formula; symmetry; case; theory; remark; overall reaction energy per atom removed [eV]
ZrF4(s); C2/c; etch reaction ZrF4(s) + 4 HNMe2(g) → Zr(NMe2)4(g) + 4 HF(g); r2SCAN+rVV10; -; 7.51
CuCl2(s); C2/m; etch reaction CuCl2(s) + 2 SMe2(g) → CuCl2(SMe2)2(g); HSE06-D3(BJ)//r2SCAN+rVV10; only r2SCAN+rVV10 has a lab check's verdict; -0.02
F-terminated m-ZrO2(-111) (18.0 F nm⁻²); -; "reaction Zr* + 4 F* + 3 C2H6(g) → Zr vacancy + ZrF(C2H5)3(g) + 3 HF(g) at a top Zr atom (originally bonded to 6 F; already out on the surface, 6.4 Å from its lattice site), for a reconstructed variant of the surface, lateral cell area 1.33 nm²"; ωB97M-V//r2SCAN+rVV10; "r2SCAN+rVV10 missed its lab check on which materials etch; the last uptake includes an O atom's return to its site; the surface has many rebuilt forms, and lower ones may exist; the surface is metastable, as it has a lower form"; 10.05
β-ZrF4(100); -; reaction Zr* + 4 F* + en(g) → Zr vacancy + ZrF4(en)(g) (en = ethylenediamine) at a top Zr atom (originally bonded to 6 F), 1.54 nm² cell; r2SCAN+rVV10; not checked against measurements; 1.55
PdCl2(s); Pnnm; etch reaction PdCl2(s) + NMe3(g) → PdCl2(NMe3)(g); HSE06-D3(BJ)//r2SCAN+rVV10; only r2SCAN+rVV10 has a lab check's verdict; 1.23
InF3(01-12); -; reaction In* + 3 F* + 2 THF(g) → In vacancy + InF3(THF)2(g) at a top In atom (originally bonded to 6 F), 1.17 nm² cell; RPBE//r2SCAN+rVV10; not checked against measurements; 2.10
SrF2(s); Fm-3m; etch reaction SrF2(s) + 2 HI(g) → SrI2(g) + 2 HF(g); HSE06-D3(BJ)//r2SCAN+rVV10; only r2SCAN+rVV10 has a lab check's verdict; 3.60
bare (111) facet of bixbyite-structured Y2O3; -; reaction Y* + 3 HCl(g) + N2H4(g) → Y vacancy holding 3 H + YCl3(N2H4)(g) at a top Y atom (originally bonded to 5 O), in-plane supercell area: 1.94 nm2; RPBE//r2SCAN+rVV10; not checked against measurements; -1.86
GaF3(s); R-3c; etch reaction GaF3(s) + iPrOH(g) → GaF2(OiPr)(g) + HF(g); r2SCAN+rVV10; -; 3.04
5-coordinate surface site on α-AlF3(01-12); -; reaction Al* + 3 F* + 2 CF3COOH(g) → Al vacancy + AlF(CF3COO)2(g) + 2 HF(g) at a top Al atom (originally bonded to 5 F), in-plane supercell area: 1.92 nm2; r2SCAN+rVV10; this method missed its lab check on which materials etch; 5.61
clean (0001)-oriented surface of La2O3 in the hexagonal phase; -; reaction La* + 3 HCl(g) + pyridine(g) → La vacancy holding 3 H + LaCl3(py)(g) (py = pyridine) at a top La atom (originally bonded to 6 O), in-plane supercell area: 1.20 nm2; HSE06-D3(BJ)//r2SCAN+rVV10; not checked against measurements; -2.38
ScF3(s); Pm-3m; etch reaction ScF3(s) + 2 Htfac(g) → ScF(tfac)2(g) + 2 HF(g) (tfac = trifluoroacetylacetonate); rev-vdW-DF2//r2SCAN+rVV10; only r2SCAN+rVV10 has a lab check's verdict; 2.27